First-principles data

1. COF2 [Cmcm]: the Bethe-Salpeter equation for an X-ray absorption spectrum (on r²SCAN's bands) cross-section at the first peak of the C K edge by the Bethe-Salpeter equation 9.40 Mb
2. TaCOF7 [Cm]: the Bethe-Salpeter equation for an X-ray absorption spectrum (on r²SCAN's bands) cross-section at the first peak of the C K edge by the Bethe-Salpeter equation 9.90 Mb